Simulation summary

formula; system; method; remark; piezo coefficient d33 [pm/V]; piezo coefficient d31 [pm/V]; piezo coefficient d15 [pm/V]; piezoelectric strain coefficient d33,f of a laterally clamped film, along c [pm/V]
gadolinium-doped wurtzite Al0.67Sc0.33N (8.33% of cation sites); zero stress, single Al28Sc16Gd4N48 SQS, monodomain state; r2SCAN+rVV10; this method missed its lab check; 24.4; -9.3; -3.2; 12.39